DFT results

r²SCAN + one-dimensional multiphonon theory with HSE06 coupling gives a sulfur–fluorine defect pair (S$_{N}$–F$_{N}$) in GaN (gallium nitride) (net spin 0 μB at charge +3 and 1 μB at charge +2, in a metastable form at charge +3) (remark: one charge is never the lowest (negative U); the pair isn't bound at some charges; one vibration describes it poorly; from an extrapolated curve; near or past the s-wave limit, so it only shows fast capture; such values missed their lab check badly, and real capture can be far faster) a direct multiphonon electron capture cross-section at 300 K, charge state +3 of 2.2e-12 cm².